Calculated properties

| Compound | Symmetry | Case | Theory | Remark | Isotropic HFCC of ²⁹Si [MHz] | Axial spin-dipolar term b of the ²⁹Si A-tensor (A∥ = a_iso + 2b) [MHz] |
|---|---|---|---|---|---|---|
| beta-trisilicon tetranitride | P63/m | O-on-N substitution neighboring a C-on-Si substitution, charge -2, spin 1/2, on the N site with 3 Si at a mean 1.74 Å, about C1 symmetry, nucleus: Si with 4 N at 1.74 to 1.76 Å, 2.92 Å from the atom with the most spin | PBEsol on HSE06 geometries | the isotropic part lacks core polarization | -37.7 | -3.02 |
| zinc blende SiGe | F-43m | vacancy on the Si sublattice neighboring a B-on-Si substitution, an ordered alloy, charge -1, spin 1, about Cs symmetry, nucleus: Si with 4 Ge at 2.40 to 2.43 Å, 5.74 Å from the atom with the most spin, mean of 2 alike | PBEsol on HSE06 geometries | the isotropic part lacks core polarization | -11.1 | -2.87 |
| α-quartz SiO2 | P3221 | N on O's site next to N on O's site, charge -1, spin 1/2, about C1 symmetry, nucleus: Si with 3 O at 1.63 Å and 1 N at 1.67 Å, 1.67 Å from the atom with the most spin | PBEsol on HSE06 geometries | HSE06, which gave the structure, may spread the hole too far; the isotropic part lacks core polarization | 21.5 | -1.70 |
| c-elemental silicon | - | Sn at a substitutional site neighboring In at a substitutional site, charge 0, spin 1/2, about C3v symmetry, nucleus: Si with 3 Si at 2.34 to 2.35 Å and 1 Sn at 2.52 Å, 2.52 Å from the atom with the most spin, mean of 3 alike | HSE | the isotropic part lacks core polarization | 3.21 | -3.65 |
| 4H-carborundum | P63mc | Cr-on-Si substitution, 4H polytype, charge -2, spin 2, on the quasi-cubic site of Si, about C3v symmetry, nucleus: Si with 4 C at 1.83 to 1.92 Å, 3.09 Å from the atom with the most spin, mean of 3 alike | r2SCAN on HSE06 geometries | the isotropic part lacks core polarization | -10.4 | -0.39 |
| sinoite (disilicon dinitride oxide) | - | B-on-Si substitution, charge +1, spin 1, about C1 symmetry, nucleus: Si with 1 O at 1.61 Å and 3 N at 1.69 to 1.80 Å, 4.28 Å from the atom with the most spin | PBEsol on HSE06 geometries | the isotropic part lacks core polarization | 7.88 | -0.10 |